DFT results

HSE06 on r2SCAN geometries predicts that an O atom (bonded to 2 In and 1 Ga; 3.28 Å from the defect) at an O vacancy (charge 0; the missing O was bonded to 1 In, 1 Ga and 1 Zn; nearest metals Ga at 1.5 Å, Zn at 1.7 Å, In at 2.1 Å, Ga at 2.8 Å and Ga at 3.3 Å) in reduced-density amorphous InGaZnO₄ (ρ = 5.53 g cm⁻³) (remark: such values missed their lab check; a learned potential made the glass) has an electric quadrupole coupling constant C_Q of the O-17 nucleus of 4.83 MHz.